When a Li interstitial defect next to a Li-on-Ga substitution (Liᵢ–Li_Ga) in β-gallium oxide (C2/m) (charge -1, on the Ga site with 6 O at 1.94 to 2.08 Å, atom: Li with 6 O at 1.83 to 2.37 Å and 1 Li at 2.16 Å, part of the defect) is calculated with r2SCAN ΔSCF (remark: such values missed their lab check, which had only other elements), the Li 1s core-level shift with respect to Li_Ga in the -2 charge state is 0.79 eV, the initial-state contribution to the Li 1s core-level shift relative to substitutional Li on the Ga site in charge state -2 is 0.93 eV and the final-state contribution to the Li 1s core-level shift relative to Li on the Ga site in charge state -2 is -0.14 eV.
When Li on Ga's site next to O on N's site in wurtzite GaN (P63mc) (charge -1, atom: Li with 3 N at 2.00 to 2.01 Å and 1 O at 2.12 Å, part of the defect) is calculated with r2SCAN ΔSCF (remark: such values missed their lab check, which had only other elements), the Li 1s core-level shift with respect to Li_Ga in the -2 charge state is 0.93 eV, the initial-state contribution to the Li 1s core-level shift relative to substitutional Li on the Ga site in charge state -2 is 0.83 eV and the final-state contribution to the Li 1s core-level shift relative to Li on the Ga site in charge state -2 is 0.10 eV.
When a Li-on-Zn substitution next to an Al-on-Zn substitution (Li_Zn–Al_Zn) in zinc-blende ZnSe (F4̄3m) (charge 0, atom: Li with 4 Se at 2.46 to 2.51 Å, part of the defect) is calculated with r2SCAN ΔSCF (remark: such values missed their lab check, which had only other elements), the Li 1s core-level shift with respect to Li_Zn in the -1 charge state is 0.42 eV, the initial-state contribution to the Li 1s core-level shift relative to substitutional Li on the Zn site in charge state -1 is 0.41 eV and the final-state contribution to the Li 1s core-level shift relative to Li on the Zn site in charge state -1 is 0.01 eV.